Calculated properties

crystal; symmetry; system; theory; result; experimental value
In4S3Te3; R3m, No. 160; -; LDA; DOS near E_F (about ±0.2 eV) 0.333 states/eV per atom; -
A15 V3Ge; Pm-3n, No. 223; under uniaxial strain of +3% in the [111] direction; TPSS; DOS near E_F (about ±0.2 eV) 1.425 states/eV per atom; -
AlBNSb; Pmm2, No. 25; -; PBEsol; "DOS near E_F (about ±0.2 eV) 0.252 states/eV per atom; ⟨v_F⟩ 7.176 10⁵ m/s"; -
Cu2MnSn; Cmcm; -2.25% biaxial strain in the (100) plane, other dimensions held; SCAN; "DOS near E_F (about ±0.2 eV) 0.400 states/eV per atom; spin polarisation of the electronic states near the Fermi level -32.53 %; largest on-site spin moment 3.835 μB"; unstrained Cu2MnSn (Heusler, Fm-3m): ordered moment 4.1 μB (for Mn)